[rev-vdW-DF2] elementary step CH3CH2C(O)CHCHCHCHCH* + * → CH3CH2C(O)CHCHCCHCH* + H* on Mo(110) (remark: this method missed its lab check): activation barrier from the adsorbed reactant = 0.40 eV
[rev-vdW-DF2] elementary step CH3CH(CH3)C(CH3)CH3* + * → CH3C(CH3)C(CH3)CH3* + H* on Ru(10-11) (remark: this method missed its lab check): activation barrier from the adsorbed reactant = 0.01 eV